compound	system	method	remark	lower limit on the imaginary-mode frequency ν<sub>i</sub> at the saddle point [cm^-1]
(101) surface of α-cristobalite SiO<sub>2</sub> with a single-silanol density of 4.9 nm⁻²	etch step (*NH)2(*O)SiF + HCl(g) → (*NH)2SiClF + *OH (HCl breaking the Si-O back bond; NH in place of two of the site's O neighbours), 1.63 nm² supercell	r2SCAN+rVV10	so low a frequency is only rough	177